Computed values

Compound & Symmetry & Functional & Bulk elastic modulus [GPa] \\
\hline
Pd4Au & R-3m & EAM (force field) & 185 \\
In2AsSb & P-4m2 & LDA & 52 \\
W4VC5 & P-6m2 & MACE-MPA-0 (machine-learned potential) & 460 \\
Ga7InSe7S & P3m1 & SevenNet-0+D3(BJ) (machine-learned potential) & 32 \\
Zn3Hg3S5Te & P3m1 & PET-OMAD-S (machine-learned potential) & 60 \\
cubic LaOF & F-43m & r2SCAN+rVV10 & 133 \\
Ca6As2Cl3Br3 & P4mm & PET-OMAD-S (machine-learned potential) & 39 \\
PbGe3 & Cmcm & PET-OMat-S (machine-learned potential) & 45 \\